Computed values

monoclinic Mg6CdZnO8 (magnesium cadmium zinc oxide) in C2/m, No. 12, N_O defect (site 3 of 4), 12.5% N by HLE17 → net spin moment of the cell 0.995 μB, largest spin moment on one atom 0.664 μB
tetragonal Al5P2Sb3 in I-4m2, No. 119 by HSE → calculated widest gap near the Fermi level 1.293 eV, calculated gap between filled and empty levels 1.293 eV